Relaxed structures from a DFT study of these cases:
- the reaction Zr(py)* + pyridine(g) → Zr(py)2* (py = pyridine) at a top Zr atom (originally bonded to 6 F) on amorphous ZrF4
- the reaction Zr(py)2* + 4 F* → Zr vacancy + ZrF4(py)2(g) (py = pyridine) at a top Zr atom (originally bonded to 6 F) on amorphous ZrF4
- the reaction Zr* + 4 F* → Zr vacancy + ZrF4(g) at a top Zr atom (originally bonded to 6 F) on amorphous ZrF4
- the reaction Zr* + 4 F* + 2 pyridine(g) → Zr vacancy + ZrF4(py)2(g) (py = pyridine) at a top Zr atom (originally bonded to 6 F) on amorphous ZrF4
- a top Zr atom (originally bonded to 6 F) carrying 1 py (py = pyridine) on amorphous ZrF4
- a top Zr atom (originally bonded to 6 F) carrying 2 py (py = pyridine) on amorphous ZrF4

They can include metastable forms and reference structures, such as a clean host or a free molecule. Learned potentials proposed many of the starting structures, and made any amorphous part.

A slab (C10F84H10N2Zr21), relaxed in r2SCAN+rVV10 with the first 29 atoms held:
127
Lattice="11.8 0 0 0 11.8 0 0 0 32.5" pbc="T T F"
F 5.17 3.667 6
F 0.532 4.225 6.299
F 5.885 0.834 6.603
F 3.021 1.759 6.646
F 0.841 9.251 6.901
F 9.832 0.775 7.142
Zr 4.769 2.257 7.186
F 8.232 7.753 7.41
F 10.081 3.403 7.685
F 5.358 6.38 7.696
F 0.776 6.566 7.722
Zr 11.765 4.638 8.037
F 10.121 5.927 7.964
F 6.467 2.883 8.49
F 3.026 7.664 8.563
Zr 1.106 8.451 8.568
F 0.235 2.608 8.72
F 3.941 3.478 8.74
F 10.767 8.273 8.673
F 2.725 10.107 8.707
Zr 10.246 1.605 8.767
F 4.37 0.72 8.857
F 1.751 4.505 8.991
F 11.655 0.06 9.06
Zr 8.93 7.241 9.077
F 4.989 9.115 9.229
Zr 4.928 7.051 9.395
F 8.822 0.213 9.552
F 8.221 5.291 9.582
F 6.936 7.463 9.733
F 8.89 2.814 9.777
F 8.563 9.287 9.756
Zr 4.135 10.893 9.96
F 6.321 10.942 10.044
F 11.156 4.909 10.108
F 5.778 5.203 10.097
F 3.427 5.892 10.102
F 0.647 9.717 10.073
Zr 7.013 3.527 10.325
F 0.805 7.129 10.257
F 2.109 2.296 10.6
Zr 3.103 3.905 10.635
F 2.27 11.656 10.566
F 10.877 1.416 10.854
F 4.995 3.03 10.922
F 9.984 7.085 10.891
F 7.027 1.685 11.028
F 10.298 10.605 11.142
Zr 8.128 10.813 11.059
Zr 0.309 11.57 11.094
F 3.567 9.522 11.383
F 1.439 4.809 11.526
F 4.987 7.475 11.49
F 4.512 0.237 11.628
Zr 11.642 6.12 11.795
F 7.742 4.122 12.096
F 8.894 0.404 12.333
F 3.983 4.784 12.344
F 2.456 7.274 12.308
F 8.346 9.233 12.332
F 0.84 10.203 12.488
F 6.62 11.024 12.503
F 0.814 0.997 12.637
F 10.067 5.065 12.57
F 11.619 7.941 12.743
F 8.15 6.699 13.03
Zr 3.934 8.227 13.127
F 2.522 3.023 13.251
F 0.443 5.646 13.645
F 6.066 8.361 13.617
F 4.443 10.191 13.643
Zr 5.278 0.357 13.697
F 5.085 2.425 13.678
F 10.586 10.891 13.844
F 3.248 0.634 13.923
F 9.127 2.715 13.859
F 6.255 4.773 13.929
F 7.18 1.098 14.139
Zr 8.368 4.786 14.065
F 4.292 6.604 14.207
F 2.308 8.883 14.278
Zr 9.233 0.66 14.421
Zr 4.139 4.228 14.398
Zr 7.977 8.389 14.353
Zr 0.223 9.404 14.419
F 8.244 10.555 14.532
Zr 1.534 1.606 14.636
F 9.99 8.481 14.568
F 11.135 1.35 14.713
F 1.21 11.241 14.718
F 0.607 3.45 14.986
F 2.43 5.171 14.971
F 10.228 5.071 15.124
F 8.078 6.512 15.314
F 0.464 7.488 15.299
F 3.206 2.701 15.499
F 5.302 11.761 15.532
F 7.938 3.935 15.723
Zr 0.436 5.42 15.796
F 4.879 4.584 16.1
F 7.232 8.765 16.054
F 11.542 9.838 16.206
F 8.93 0.765 16.281
F 1.387 1.284 16.5
H 10.049 3.188 16.679
H 9.174 5.227 17.185
F 1.643 6.005 17.172
N 10.79 6.506 17.392
C 10.761 3.035 17.48
N 0.04 3.835 17.496
C 9.534 6.122 17.67
H 0.477 7.886 17.761
C 11.258 7.614 17.988
H 9.66 1.448 18.371
C 10.548 2.058 18.435
H 1.821 4.304 18.422
C 0.961 3.65 18.455
C 8.7 6.839 18.507
H 7.686 6.495 18.66
C 10.483 8.386 18.835
C 9.176 8.002 19.092
H 10.906 9.288 19.257
C 11.499 1.875 19.427
C 0.827 2.679 19.429
H 8.537 8.601 19.728
H 11.365 1.11 20.182
H 1.607 2.561 20.169

A slab (C10F84H10N2Zr21), relaxed in r2SCAN+rVV10 with the first 29 atoms held:
127
Lattice="11.8 0 0 0 11.8 0 0 0 32.5" pbc="T T F"
F 5.17 3.667 6
F 0.532 4.225 6.299
F 5.885 0.834 6.603
F 3.021 1.759 6.646
F 0.841 9.251 6.901
F 9.832 0.775 7.142
Zr 4.769 2.257 7.186
F 8.232 7.753 7.41
F 10.081 3.403 7.685
F 5.358 6.38 7.696
F 0.776 6.566 7.722
Zr 11.765 4.638 8.037
F 10.121 5.927 7.964
F 6.467 2.883 8.49
F 3.026 7.664 8.563
Zr 1.106 8.451 8.568
F 0.235 2.608 8.72
F 3.941 3.478 8.74
F 10.767 8.273 8.673
F 2.725 10.107 8.707
Zr 10.246 1.605 8.767
F 4.37 0.72 8.857
F 1.751 4.505 8.991
F 11.655 0.06 9.06
Zr 8.93 7.241 9.077
F 4.989 9.115 9.229
Zr 4.928 7.051 9.395
F 8.822 0.213 9.552
F 8.221 5.291 9.582
F 6.944 7.473 9.723
F 8.904 2.821 9.784
F 8.573 9.292 9.781
Zr 4.142 10.896 9.949
F 11.117 4.899 10.102
F 5.815 5.218 10.085
F 3.448 5.862 10.076
F 0.65 9.718 10.08
F 6.326 10.931 10.06
F 0.789 7.135 10.248
Zr 7.021 3.529 10.316
F 2.099 2.285 10.464
F 2.28 11.646 10.6
Zr 3.108 3.881 10.706
F 10.875 1.411 10.858
F 9.961 7.109 10.903
F 7.047 1.667 11.012
F 5.04 3.069 10.96
Zr 8.132 10.822 11.078
Zr 0.314 11.575 11.095
F 10.305 10.616 11.161
F 3.574 9.546 11.389
F 1.429 4.852 11.499
F 5.019 7.523 11.474
F 4.538 0.25 11.616
Zr 11.61 6.111 11.744
F 7.73 4.06 12.131
F 4.177 5.075 12.304
F 2.483 7.299 12.282
F 8.892 0.353 12.414
F 8.366 9.236 12.359
F 10.032 5.062 12.534
F 0.814 10.197 12.508
F 6.609 11.011 12.529
F 0.753 0.979 12.688
F 2.926 3.157 12.721
F 11.62 7.929 12.741
F 8.08 6.664 13.036
Zr 3.96 8.241 13.101
F 0.42 5.656 13.577
F 6.086 8.4 13.581
Zr 5.25 0.364 13.683
F 5.195 2.437 13.701
F 4.402 10.198 13.673
F 3.191 0.684 13.782
F 9.136 2.618 13.891
F 6.275 4.839 13.945
F 10.591 10.844 13.937
Zr 8.406 4.73 14.066
F 7.163 0.991 14.243
Zr 4.215 4.272 14.222
F 4.299 6.699 14.297
F 2.292 8.82 14.294
F 0.681 3.317 14.439
Zr 7.984 8.329 14.354
Zr 0.216 9.314 14.41
Zr 9.223 0.598 14.522
F 10.011 8.433 14.58
F 8.244 10.46 14.619
Zr 1.481 1.46 14.715
F 1.235 11.145 14.748
F 2.432 5.159 14.826
F 11.13 1.255 14.931
F 10.303 4.865 15.025
F 3.093 2.737 15.198
F 8.309 6.464 15.323
F 0.473 7.346 15.344
F 5.11 0.034 15.531
Zr 0.484 5.208 15.644
F 7.898 3.89 15.693
F 4.764 4.568 16.022
F 7.123 8.591 16.029
H 2.563 7.6 16.182
F 11.635 9.702 16.237
F 8.901 0.681 16.372
F 1.531 1.164 16.569
F 0.434 3.742 16.883
C 2.806 7.018 17.058
N 2.023 5.955 17.299
N 10.828 6.005 17.349
H 9.915 4.15 17.383
H 11.593 7.92 17.455
H 4.491 8.213 17.602
C 9.848 5.17 17.733
C 10.789 7.276 17.773
C 3.88 7.357 17.859
C 2.294 5.196 18.372
H 1.654 4.337 18.521
C 8.78 5.587 18.505
C 9.752 7.769 18.546
H 8 4.879 18.749
H 9.756 8.812 18.831
C 8.721 6.914 18.905
C 4.158 6.568 18.965
C 3.346 5.475 19.227
H 7.882 7.281 19.485
H 4.996 6.799 19.61
H 3.527 4.825 20.073

A slab (C10F84H10N2Zr21), relaxed in r2SCAN+rVV10 with the first 29 atoms held:
127
Lattice="11.8 0 0 0 11.8 0 0 0 32.5" pbc="T T F"
F 5.17 3.667 6
F 0.532 4.225 6.299
F 5.885 0.834 6.603
F 3.021 1.759 6.646
F 0.841 9.251 6.901
F 9.832 0.775 7.142
Zr 4.769 2.257 7.186
F 8.232 7.753 7.41
F 10.081 3.403 7.685
F 5.358 6.38 7.696
F 0.776 6.566 7.722
Zr 11.765 4.638 8.037
F 10.121 5.927 7.964
F 6.467 2.883 8.49
F 3.026 7.664 8.563
Zr 1.106 8.451 8.568
F 0.235 2.608 8.72
F 3.941 3.478 8.74
F 10.767 8.273 8.673
F 2.725 10.107 8.707
Zr 10.246 1.605 8.767
F 4.37 0.72 8.857
F 1.751 4.505 8.991
F 11.655 0.06 9.06
Zr 8.93 7.241 9.077
F 4.989 9.115 9.229
Zr 4.928 7.051 9.395
F 8.822 0.213 9.552
F 8.221 5.291 9.582
F 6.933 7.462 9.738
F 8.895 2.817 9.78
F 8.559 9.291 9.766
Zr 4.13 10.894 9.961
F 11.165 4.903 10.1
F 5.774 5.201 10.099
F 3.422 5.898 10.102
F 0.642 9.717 10.075
F 6.311 10.946 10.053
F 0.804 7.122 10.245
Zr 7.021 3.53 10.334
F 2.125 2.292 10.642
Zr 3.109 3.907 10.607
F 2.262 11.653 10.566
F 10.87 1.415 10.857
F 5 3.031 10.916
F 9.992 7.079 10.88
F 7.031 1.68 11.021
Zr 8.116 10.819 11.07
Zr 0.3 11.571 11.099
F 10.287 10.611 11.157
F 3.556 9.517 11.387
F 1.446 4.787 11.504
F 4.953 7.458 11.487
F 4.497 0.227 11.636
Zr 11.661 6.106 11.799
F 7.734 4.119 12.116
F 2.421 7.262 12.284
F 8.296 9.226 12.334
F 8.86 0.393 12.364
F 3.945 4.742 12.354
F 10.081 5.077 12.535
F 0.823 10.2 12.492
F 6.589 11.017 12.522
F 0.804 0.991 12.65
F 11.616 7.925 12.728
F 8.076 6.671 13.046
Zr 3.892 8.214 13.117
F 2.446 3.07 13.359
F 5.058 2.397 13.637
F 0.531 5.596 13.64
F 6.009 8.329 13.589
Zr 5.238 0.327 13.715
F 4.395 10.171 13.67
F 10.555 10.904 13.842
F 3.201 0.637 13.891
F 9.091 2.683 13.873
F 6.192 4.742 13.936
Zr 8.387 4.777 14.106
F 7.134 1.059 14.208
F 4.213 6.562 14.19
F 2.26 8.837 14.288
Zr 4.144 4.176 14.392
Zr 7.926 8.365 14.353
Zr 0.165 9.404 14.406
Zr 9.203 0.653 14.471
F 9.936 8.504 14.496
F 8.216 10.532 14.573
F 11.128 1.339 14.725
Zr 1.498 1.594 14.67
F 1.181 11.219 14.735
F 10.25 5.024 15.018
F 0.557 3.427 15.123
F 2.461 5.125 15.213
F 0.327 7.467 15.223
F 8.146 6.529 15.345
F 3.263 2.637 15.517
F 5.2 11.759 15.561
F 7.88 3.933 15.719
Zr 0.448 5.449 15.816
F 7.04 8.726 15.995
F 4.877 4.559 16.115
F 11.464 9.805 16.193
F 8.979 0.748 16.334
F 1.434 1.222 16.528
H 3.717 6.316 16.578
C 3.176 7.102 17.079
F 11.031 5.938 17.214
N 1.848 6.939 17.218
H 4.919 8.307 17.347
C 3.853 8.226 17.521
N 1.071 4.07 17.609
H 3.115 4.38 17.556
H 10.862 3.601 17.785
C 1.173 7.896 17.877
C 2.316 3.839 18.042
H 0.108 7.742 17.978
C 0.055 3.39 18.164
C 3.136 9.233 18.151
C 1.776 9.048 18.351
H 3.627 10.145 18.468
H 1.165 9.801 18.829
C 2.588 2.935 19.054
C 0.249 2.467 19.174
H 3.613 2.781 19.362
H 11.198 1.938 19.579
C 1.539 2.238 19.631
H 1.723 1.52 20.42

A slab (C10F84H10N2Zr21), relaxed in r2SCAN+rVV10 with the first 29 atoms held:
127
Lattice="11.8 0 0 0 11.8 0 0 0 32.5" pbc="T T F"
F 5.17 3.667 6
F 0.532 4.225 6.299
F 5.885 0.834 6.603
F 3.021 1.759 6.646
F 0.841 9.251 6.901
F 9.832 0.775 7.142
Zr 4.769 2.257 7.186
F 8.232 7.753 7.41
F 10.081 3.403 7.685
F 5.358 6.38 7.696
F 0.776 6.566 7.722
Zr 11.765 4.638 8.037
F 10.121 5.927 7.964
F 6.467 2.883 8.49
F 3.026 7.664 8.563
Zr 1.106 8.451 8.568
F 0.235 2.608 8.72
F 3.941 3.478 8.74
F 10.767 8.273 8.673
F 2.725 10.107 8.707
Zr 10.246 1.605 8.767
F 4.37 0.72 8.857
F 1.751 4.505 8.991
F 11.655 0.06 9.06
Zr 8.93 7.241 9.077
F 4.989 9.115 9.229
Zr 4.928 7.051 9.395
F 8.822 0.213 9.552
F 8.221 5.291 9.582
F 6.943 7.474 9.727
F 8.902 2.82 9.78
F 8.573 9.294 9.78
Zr 4.141 10.895 9.951
F 11.123 4.903 10.103
F 5.814 5.217 10.085
F 3.446 5.861 10.069
F 0.647 9.72 10.078
F 6.325 10.932 10.057
F 0.794 7.137 10.249
Zr 7.02 3.528 10.316
F 2.099 2.283 10.471
F 2.28 11.645 10.599
Zr 3.11 3.881 10.701
F 10.872 1.414 10.856
F 9.969 7.108 10.9
F 7.048 1.665 11.011
F 5.038 3.061 10.955
Zr 8.128 10.824 11.077
Zr 0.313 11.579 11.091
F 10.305 10.618 11.165
F 3.58 9.549 11.4
F 1.433 4.851 11.491
F 5.008 7.523 11.481
F 4.537 0.253 11.613
Zr 11.621 6.112 11.748
F 7.755 4.059 12.118
F 4.179 5.064 12.285
F 2.479 7.298 12.284
F 8.889 0.355 12.412
F 8.357 9.235 12.353
F 10.051 5.069 12.539
F 0.825 10.201 12.503
F 6.603 11.01 12.529
F 0.745 0.986 12.686
F 2.91 3.169 12.734
F 11.62 7.934 12.74
F 8.09 6.668 13.028
Zr 3.952 8.235 13.118
F 0.464 5.658 13.577
F 6.075 8.386 13.601
Zr 5.244 0.367 13.681
F 5.19 2.44 13.675
F 4.4 10.196 13.684
F 3.184 0.687 13.766
F 9.135 2.617 13.881
F 6.282 4.842 13.909
F 10.596 10.853 13.932
Zr 8.408 4.728 14.059
F 7.157 0.995 14.241
Zr 4.213 4.275 14.212
F 4.291 6.662 14.286
Zr 7.985 8.33 14.346
F 2.279 8.805 14.304
Zr 0.218 9.328 14.394
Zr 9.218 0.604 14.518
F 0.676 3.329 14.478
F 10.007 8.46 14.575
F 8.243 10.469 14.605
Zr 1.481 1.473 14.709
F 1.237 11.154 14.742
F 11.125 1.259 14.929
F 2.45 5.145 14.912
F 10.313 4.846 15.013
F 3.104 2.727 15.196
F 8.313 6.46 15.314
F 0.405 7.357 15.328
F 5.094 0.062 15.532
F 7.893 3.886 15.68
Zr 0.475 5.251 15.66
F 4.852 4.479 15.996
F 7.165 8.603 16.036
F 11.672 9.699 16.242
F 8.899 0.682 16.37
F 1.522 1.175 16.564
F 0.581 3.823 16.935
H 1.416 8.152 17.116
H 11.029 7.987 17.207
N 10.71 5.947 17.325
N 1.951 6.163 17.309
H 10.199 3.956 17.551
H 2.655 4.247 17.633
C 10.391 7.218 17.612
C 2.109 7.469 17.582
C 9.919 4.971 17.8
C 2.8 5.29 17.875
C 9.275 7.557 18.356
C 3.107 7.943 18.412
C 8.783 5.23 18.544
H 9.054 8.601 18.531
H 3.19 9.007 18.586
C 3.826 5.689 18.714
C 8.448 6.547 18.821
H 8.166 4.403 18.867
C 3.987 7.037 18.987
H 4.493 4.94 19.118
H 7.551 6.783 19.38
H 4.785 7.382 19.633

A slab (C10F84H10N2Zr21), relaxed in r2SCAN+rVV10 with the first 29 atoms held:
127
Lattice="11.8 0 0 0 11.8 0 0 0 32.5" pbc="T T F"
F 5.17 3.667 6
F 0.532 4.225 6.299
F 5.885 0.834 6.603
F 3.021 1.759 6.646
F 0.841 9.251 6.901
F 9.832 0.775 7.142
Zr 4.769 2.257 7.186
F 8.232 7.753 7.41
F 10.081 3.403 7.685
F 5.358 6.38 7.696
F 0.776 6.566 7.722
Zr 11.765 4.638 8.037
F 10.121 5.927 7.964
F 6.467 2.883 8.49
F 3.026 7.664 8.563
Zr 1.106 8.451 8.568
F 0.235 2.608 8.72
F 3.941 3.478 8.74
F 10.767 8.273 8.673
F 2.725 10.107 8.707
Zr 10.246 1.605 8.767
F 4.37 0.72 8.857
F 1.751 4.505 8.991
F 11.655 0.06 9.06
Zr 8.93 7.241 9.077
F 4.989 9.115 9.229
Zr 4.928 7.051 9.395
F 8.822 0.213 9.552
F 8.221 5.291 9.582
F 6.943 7.484 9.696
F 8.9 2.821 9.78
F 8.588 9.278 9.782
Zr 4.141 10.871 9.98
F 11.136 4.924 10.077
F 5.839 5.258 10.086
F 0.645 9.719 10.074
F 6.335 10.931 10.062
F 3.486 5.842 10.245
F 0.835 7.129 10.248
Zr 7.037 3.562 10.325
F 2.014 2.243 10.61
Zr 3.038 3.84 10.585
F 2.274 11.65 10.594
F 10.867 1.434 10.846
F 9.987 7.077 10.894
F 7.003 1.727 11.037
F 5.009 3.201 10.966
Zr 8.137 10.803 11.086
Zr 0.313 11.601 11.096
F 10.301 10.638 11.152
F 1.381 4.772 11.446
F 4.994 7.582 11.421
F 3.577 9.587 11.433
F 4.548 0.299 11.602
Zr 11.665 6.127 11.759
F 7.757 4.12 12.126
F 8.873 0.358 12.413
F 2.458 7.24 12.364
F 8.398 9.227 12.363
F 10.14 5.012 12.541
F 0.735 10.232 12.5
F 6.616 11.01 12.519
F 3.279 3.79 12.637
F 0.709 1.006 12.703
F 11.588 7.928 12.746
F 8.181 6.61 13.064
Zr 3.972 8.128 13.239
F 4.487 5.992 13.348
F 6.154 8.29 13.518
F 0.582 5.683 13.571
Zr 5.213 0.332 13.679
F 3.138 0.76 13.693
F 5.191 2.431 13.696
F 4.473 10.191 13.683
F 9.143 2.597 13.837
F 10.568 10.884 13.964
F 6.438 4.675 14.13
Zr 8.555 4.701 14.099
F 2.178 8.944 14.161
F 7.134 0.958 14.272
F 0.784 3.345 14.385
Zr 4.394 4.261 14.443
Zr 7.995 8.297 14.364
Zr 0.194 9.34 14.405
Zr 9.198 0.59 14.532
F 10.02 8.45 14.604
F 8.231 10.446 14.619
Zr 1.454 1.462 14.759
F 1.2 11.198 14.753
F 11.111 1.308 14.969
F 10.45 4.882 15
F 2.617 5.244 14.991
F 4.156 7.734 15.104
F 3.118 2.75 15.157
F 8.379 6.435 15.348
F 0.484 7.372 15.339
F 4.969 0.169 15.541
Zr 0.615 5.274 15.654
F 8.164 3.857 15.767
F 7.159 8.559 16.04
F 4.864 4.493 16.26
F 11.681 9.714 16.254
F 8.893 0.666 16.383
F 1.58 1.18 16.612
H 2.104 8.034 16.643
F 0.635 3.768 16.847
N 10.877 5.95 17.339
N 2.015 6.111 17.394
C 2.491 7.366 17.396
H 11.381 7.956 17.352
H 10.207 3.998 17.459
C 10.664 7.227 17.694
C 10.007 5.018 17.758
H 3.805 8.823 18.227
H 2.113 4.241 18.262
C 2.504 5.248 18.302
C 3.45 7.804 18.292
C 9.56 7.619 18.429
C 8.882 5.332 18.499
H 9.422 8.667 18.656
H 8.195 4.542 18.77
C 8.643 6.657 18.826
C 3.46 5.612 19.231
C 3.945 6.912 19.229
H 7.751 6.939 19.371
H 3.822 4.873 19.933
H 4.699 7.223 19.941
